Computed values

formula & symmetry & case & theory & remark & result \\
\hline
Au at the bcc Mo Σ5 (210)[001] symmetric tilt GB & - & one solute per 0.89 nm² of boundary area & DFT-r2SCAN & only its sign was checked against measurements & Rice-Wang change in the work of separation per solute atom (negative if embrittling) (solute left where the cleavage finds it) -0.28 eV; change in the work of separation per area (solute left where the cleavage finds it) -0.05 J/m² \\
(Na, B)-codoped w-ZnO with Na on 8.33% and B on 8.33% of cation sites & - & single-domain, fully relaxed Zn40Na4B4O48 supercell, one special quasi-random structure & DFT-PBEsol & not checked against measurements & piezoelectric constant e33 1.34 C/m²; piezoelectric constant e31 -0.45 C/m²; piezoelectric constant e15 -0.44 C/m²; piezoelectric constant e31,f of a clamped film -1.12 C/m² \\
a-GeSe2 & - & one Kr atom, at rest in the deepest energy well of a single cell, centered 3.57 Å from the closest atom of the undisturbed matrix, with a closest contact of 3.72 Å between Kr and Se & r2SCAN+rVV10 & a learned potential made the glass & harmonic wavenumber of the guest with the glass held still (highest mode) 60 cm-1; harmonic wavenumber of the guest with the glass held still (2nd highest mode) 40 cm-1; harmonic wavenumber of the guest with the glass held still (3rd highest mode) 20 cm-1 \\
otherwise H-covered Si(110) & - & band of the bend of SiH bonded to three Si (4 modes per cell) beside the reacting site before the step SiH2Cl2(g) → SiHCl2* + H* (at two bonded surface atoms (bare Si and bare Si)), 1.3 nm² cell & DFT-PBEsol & - & harmonic wavenumber (intensity-weighted mean) 595 cm-1 \\
Ga-Zn-O in the amorphous phase (Ga:Zn at. ratio 1:1) & - & Zn atom (bonded to 4 O; 3.68 Å from the defect) at interstitial H (charge -1; as H on metal; nearest metals Ga at 1.5 Å, Zn at 2.1 Å, Ga at 2.7 Å, Zn at 2.9 Å and Ga at 3.1 Å) & HSE06 on r2SCAN geometries & such values missed their lab check; a learned potential made the glass; usually not the lowest form at this charge; includes a lasting rearrangement of the glass & quadrupole coupling C_Q of ⁶⁷Zn -19.8 MHz \\
Ru & P63/mmc & Al-Cl pair (Al on Ru's site and Cl off-centre on a vacant Ru site), 96-site supercell, 3.08 Å apart, on lattice sites 2.65 Å apart, sharing no host neighbours, Cl beside 3 Ru & DFT-r2SCAN & - & shortest Cl-Ru distance 2.32 Å; displacement of Cl off the lattice site 0.52 Å \\
0.5 ML O(3-fold hollow)/W(110)-(2×1) & - & O atom (in CO; bonded to C) of reacted Mo(CO)6 (split into C5MoO5 (on O) and CO (on W)), adsorption density 0.88 nm⁻² & r2SCAN+rVV10 & other products may be lower & bond length O-C 1.17 Å; height above the adsorbate-free surface's top heavy atom 1.6 Å \\
wurtzite zinc oxide & - & complex formed by fluorine on the oxygen site and a zinc vacancy (F_{O}–V_{Zn}), μ_tot(q = +1) = 2 μB, μ_tot(q = 0) = 1 μB & DFT-r2SCAN & one charge would lose its carrier to a band; depends on the cell's size; such values missed their lab check & relaxation energy (charge +1, from the geometry of charge 0) 0.24 eV; Huang Rhys factor (charge +1, from the geometry of charge 0) 4.4; effective phonon energy (charge +1, along the +1/0 configuration coordinate) 22 meV; relaxation energy (charge 0, from the geometry of charge +1) 0.24 eV; Huang Rhys factor (charge 0, from the geometry of charge +1) 4.5; effective phonon energy (charge 0, along the +1/0 configuration coordinate) 24 meV \\
8-formula-unit BaTiO3 perovskite supercell with 6 La substituted for Ba and 6 Al for Ti & - & one quasi-random cell, stress-free, space group Ama2 & DD-PBE0 on r2SCAN+rVV10 geometries & not checked against measurements & theoretical band gap 4.41 eV \\
clean (001) face of TiSi2 in the C54 structure & - & surface Si atom (bonded to 2 Si and 4 Ti, and to S of the adsorbate; 0.1 Å below the adsorbate-free surface's top heavy atom) beside adsorbed atomic S, adsorption density 0.64 nm⁻² & r2SCAN ΔSCF on r2SCAN+rVV10 geometries & its lab check passed, but had no case like this; the thin slab distorts; the surface is metastable, as it has a lower form & core-level Si 2p3/2 binding energy (from the Fermi level, calibrated to one measured line) 99.64 eV; core-level Si 2p3/2 binding-energy shift (relative to the substrate's own line) 0.66 eV; initial-state part of the Si 2p3/2 shift (relative to the substrate's own line) 0.68 eV; final-state (screening) part of the Si 2p3/2 shift (relative to the substrate's own line) -0.02 eV \\
In-Zn-O in the amorphous phase (In:Zn at. ratio 2:1) & - & O atom (neighbours In at 2.14 Å (which has 5 O), In at 2.19 Å (5 O), In at 2.24 Å (6 O), In at 2.28 Å (6 O)), defect-free, melt-quenched sample 1, broadened by 1 eV, energy scale aligned to the experimental peak of ZnO & LAK with a full core hole on r2SCAN geometries & not checked against measurements; a learned potential made the glass & peak cross-section of the O K-edge absorption (1st of 4 peaks) 1.17 Mb; peak cross-section of the O K-edge absorption (2nd of 4 peaks) 0.81 Mb; peak cross-section of the O K-edge absorption (3rd of 4 peaks) 0.39 Mb; peak cross-section of the O K-edge absorption (4th of 4 peaks) 0.40 Mb \\
monoclinic ZrO2 & P21/c & C on O's site next to Cl on O's site, charge 0, spin 1/2, on the O site with 4 Zr at a mean 2.21 Å and the O site with 3 Zr at a mean 2.09 Å, about C1 symmetry, nucleus: Zr with 6 O at 2.09 to 2.23 Å, 1 C at 2.27 Å and 1 Cl at 3.24 Å, 2.27 Å from the atom with the most spin & DD-PBE0 on HSE06 geometries & this charge is never the stable one; the isotropic part lacks core polarization & axial ⁹¹Zr hyperfine coupling b (A∥ = a + 2b) -1.28 MHz \\
ferroelectric orthorhombic hafnium oxide & - & complex formed by titanium on the hafnium site and zirconium on the hafnium site (Ti_{Hf}–Zr_{Hf}), charge -2, spin 1, about C1 symmetry, nucleus: Ti with 7 O at 2.15 to 2.40 Å, part of the defect and with the most spin & DD-PBE0 on HSE06 geometries & transition-metal guests' couplings missed their lab check; much of the isotropic part may be the PAW potential's error; the electron may be partly the host's own; the orbital term is left out, and may be large & isotropic ⁴⁷Ti hyperfine coupling a 40.4 MHz \\
amorphous Hf0.5Zr0.5O2 on amorphous SiO2 & - & O atom (bonded to 3 Zr at 2.06 to 2.13 Å; 3.1 Å from the defect's centre; 5.5 Å into the amorphous Hf0.5Zr0.5O2 from the interface) at interstitial H (charge -2; spin moment 1 μB; 4.5 Å into the amorphous Hf0.5Zr0.5O2 from the interface) in a stack & HSE06 ΔSCF & atoms' shifts narrowly missed their lab check; one small model of the interface; the mean of any spin-split line; includes a wider rearrangement of the stack & core-level O 1s binding-energy shift (relative to the same atom without the defect) -0.13 eV \\
decomposition of Si2Cl6* to SiCl2SiCl3* + Cl* over silicon-terminated TaSi2(10-12) with preadsorbed fluorine (15.7 atoms/nm²) & - & surface cell area 1.53 nm² & optB88-vdW//rev-vdW-DF2 & the same calculation in rev-vdW-DF2 missed its lab check on clean surfaces' barriers; the layer has a lower arrangement that the search missed; the barrier may be far too high, as the path may not begin at the reactant's lowest pose; the surface itself rearranges; counts from the reactant's rearranged layer; the top may be too high, as its layer is in a higher form than the reactant's; the search may have missed a lower arrangement of the layer; may include a further rebuilding of the surface; no saddle was found on the path & energy of the proposed path's top relative to the gas-phase reactant 1.62 eV; energy of the proposed path's top less that on the clean surface, both relative to the gas 1.93 eV \\
α-cristobalite SiO2(101) with 4.9 single silanols per nm² & - & reaction O-SiH2I* + N2O → O-SiHI(OH)* + N2 (oxidant's insertion; following O-H* + SiH2I2 → O-SiH2I* + HI; the grafted Si is bonded to one O of the surface), 1.63 nm² cell & HSE06-D3(BJ)//r2SCAN+rVV10 with a CCSD(T) cluster correction & not checked against measurements & adsorption energy before reaction (negative if bound) -0.30 eV; reaction energy (from the separated reactants to the separated products) -4.72 eV; reaction energy (from the separated reactants to the adsorbed products, before desorption) -4.85 eV; desorption energy of the gaseous product 0.13 eV \\
alpha-Al2O3 & R-3c & C on O's site next to Ga on Al's site, charge +3, spin 1/2, about C1 symmetry, nucleus: O with 4 Al at 1.85 to 2.01 Å, 2.49 Å from the atom with the most spin & PBEsol on HSE06 geometries & - & isotropic ¹⁷O hyperfine coupling a -14.0 MHz; axial ¹⁷O hyperfine coupling b (A∥ = a + 2b) -7.39 MHz; quadrupole coupling eQVzz/h of ¹⁷O 2.65 MHz; net spin on the atom (in its Voronoi cell) 0.046 electrons \\
amorphous In-Ga oxide (In:Ga = 3:1) & - & O atom (bonded to 3 In and 1 Ga; 2.67 Å from the defect) at an O vacancy with one H 3.6 Å away (charge -1; as H on metal; the missing O was bonded to 3 In and 1 Ga; the metals nearest to the vacant site are Ga at 1.3 Å, In at 1.7 Å, In at 2.6 Å, In at 2.6 Å and In at 3.7 Å) & DFT-r2SCAN & such values missed their lab check; a learned potential made the glass; metals trap two of the electrons, and in HSE06 such forms are almost never as stable as charge +1 & quadrupole coupling C_Q of ¹⁷O 3.28 MHz; field-gradient asymmetry η 0.34 \\
K on Hf's site in amorphous Hf41Si11N48 & - & mean over sites & PBEsol on r2SCAN geometries & not checked against measurements; a learned potential made the glass & substitution energy (against bulk K and bulk Hf) 3.58 eV \\
a-In–Ga–Zn–O with cation ratio In:Ga:Zn = 10:1:1 & - & O atom (of those within 4 Å) whose 1s level changes most at an O vacancy (charge 0) & HSE06 ΔSCF on r2SCAN geometries & not checked against measurements; a learned potential made the glass; some sites may ionize in a larger cell; some sites aren't minima in HSE06; some sites include a lasting rearrangement of the glass & core-level O 1s binding-energy shift (relative to its element's mean in the defect-free film, mean over the 8 sites where it's bonded to 4 In) -0.04 eV \\
hydrogen-terminated 4H-SiC(0001) with one Si-H bond per top-layer Si atom & - & etch step (*C)Si(OH)3 + H2O(g) + H2O(g) → *CH + H2O(g) + Si(OH)4(g) (H2O breaking the last Si-C back bond, with a second H2O as the proton's relay; once the site has reacted with 2 H2O), 0.98 nm² surface cell & rev-vdW-DF2//r2SCAN+rVV10 & not checked against measurements; on the hexagonally stacked one of this polytype's two terraces & co-adsorption energy of both molecules before reaction (negative if bound) -1.09 eV \\
Si2CN4 & Aea2 & Nb on C's site & DFT-HSE06 & the carriers may be the host's own; a charge may not be stable; a further charge may be stable; this method missed its lab check & lowest stable charge -3 e \\
a 6-layer stack of WS2 in AbA BcB CaC BcB CaC BcB stacking & - & sites lettered from the bottom, anions in capitals & r2SCAN+rVV10 & not checked against measurements & theoretical band gap 1.23 eV \\
reaction Al(hfac)I2* → Al(hfac)I* + I* on Al/Cu-terminated η2-CuAl(001) (axes b < c < a) & - & hfac: hexafluoroacetylacetonate & harmonic transition-state theory on rev-vdW-DF2 & this method missed its lab check on barriers & log10 of the forward rate constant in s⁻¹ (200 °C) 12.0; log10 of the forward rate constant in s⁻¹ (300 °C) 12.1; log10 of the forward rate constant in s⁻¹ (400 °C) 12.1; log10 of the backward rate constant in s⁻¹ (300 °C, per site at unit coverages) 4.6; log10 of the reaction probability per collision from the gas (300 °C) 0.0 \\
Si-Si bond-breaking attack of NH2O⁻(aq) on the SiH2(OH)-SiH3 cluster model of silicon & - & 3 added explicit waters, c(etchant) = 1 mol/L, along the associative path & ωB97M-V/SMD//B3LYP-D4 & this method missed its lab check & electronic energy of the reactant complex relative to the separated reactants -77.5 kJ/mol; electronic energy of the first transition state relative to the separated reactants (Si-O forms) -55.0 kJ/mol; electronic energy of the first intermediate relative to the separated reactants (adduct) -75.9 kJ/mol; electronic energy of the second transition state relative to the separated reactants (Si-Si breaks) -45.1 kJ/mol; electronic energy of the second intermediate relative to the separated reactants (with the bond broken and a new group on the center) -66.9 kJ/mol; electronic energy of the third transition state relative to the separated reactants (H transfer) -51.8 kJ/mol \\
periclase (magnesium oxide) & - & complex formed by boron on the magnesium site and a hydrogen interstitial (B_{Mg}–H_{i}), charge +1, spin 1/2, about Cs symmetry, nucleus: Mg with 6 O at 2.03 to 2.12 Å and 1 B at 2.52 Å, 2.52 Å from the atom with the most spin, mean of 2 alike & DFT-HSE06 & this charge is never the stable one & quadrupole coupling eQVzz/h of ²⁵Mg -0.82 MHz; net spin on the atom (in its Voronoi cell) 0.003 electrons; net s spin on the atom (in its PAW sphere) 0.001 electrons \\
the gas-phase abstraction Ga(C2H5)3 + CF3 → Ga(CH3CH)(C2H5)2 + CHF3 & - & - & PBE0-D3(BJ)//ωB97X-D3(BJ) & - & reaction enthalpy at 298 K -47.4 kJ/mol \\
amorphous InGaZnO4 & - & O atom (bonded to 2 Ga and 1 Zn; 3.43 Å from the defect) at an O vacancy with one H 2.7 Å away (charge -1; as H on metal; the missing O was bonded to 1 In and 2 Zn; the metals nearest to the vacant site are Zn at 1.2 Å, Zn at 1.8 Å, In at 2.3 Å, Ga at 2.9 Å and Ga at 2.9 Å) & DFT-r2SCAN & such values missed their lab check; a learned potential made the glass; metals trap two of the electrons, and in HSE06 such forms are almost never as stable as charge +1 & quadrupole coupling C_Q of ¹⁷O 5.71 MHz; field-gradient asymmetry η 0.48 \\
rutile germanium dioxide & P4_2/mnm & silver interstitial (Ag_{i}) & r2SCAN with HSE06 band edges & a lower state may be missing; less sure for a partly filled d or f shell; an unsure finite-size correction; the host's gap may be too narrow & transition level above valence band (+3/+2) 0.88 eV; transition level below conduction band (+3/+2) 2.88 eV \\
thermal ALD of TiN on N/Ti-terminated TiN(100) using TiI4 and then NH3 & - & doses: 10 Pa for 2 s then 100 Pa for 10 s, with 5 s purges & a mean-field microkinetic model on r2SCAN+rVV10//rev-vdW-DF2 (worse than guessing on published processes) & this model missed its lab check; the model lacks some of a nitride's states, so a lack of growth may be false; no growth of TiN; that may be false, as this functional puts deposition too far uphill & net N growth per cycle (100 °C) 0.00 atoms/nm²; net Ti growth per cycle (100 °C) 0.00 atoms/nm²; net N growth per cycle (200 °C) 0.00 atoms/nm²; net Ti growth per cycle (200 °C) 0.00 atoms/nm²; net N growth per cycle (300 °C) 0.00 atoms/nm²; net Ti growth per cycle (300 °C) 0.00 atoms/nm² \\
wurtzite GaN & P63mc & Al on Ga's site next to Mn on Ga's site, charge 0, spin 2, about Cs symmetry, nucleus: Al with 4 N at 1.87 to 1.90 Å, part of the defect, 3.2 Å from the atom with the most spin & DFT-HSE06 & the isotropic part lacks core polarization & principal ²⁷Al hyperfine value (smallest in size) 2.03 MHz; principal ²⁷Al hyperfine value (middle in size) 2.46 MHz; principal ²⁷Al hyperfine value (largest in size) 3.99 MHz \\
purple plague & Fm-3m & sulfur interstitial (S_{i}), energetically preferred kick-out site, S on the Au site with the Au atom pushed off-lattice, S coordinated by 4 Al, H2S as S source, H2 as by-product & DFT-r2SCAN & not checked against measurements; the lowest interstitial has a host atom off its site, which may take a high barrier to reach; in the undisturbed crystal it would dissolve less, bind to vacancies more strongly and perhaps move faster & solution energy (without zero-point energy) 1.89 eV; solution energy (with zero-point energy) 1.79 eV \\